Computed values

crystal; space group; theory; result
BaLa3Ru; C2/m; r²SCAN; computed energy band gap 0.0 eV
Th7Ir3; P63mc; r²SCAN; "CIE L* 86; colour parameter a* -2; CIELAB b* 11; C*_ab 11"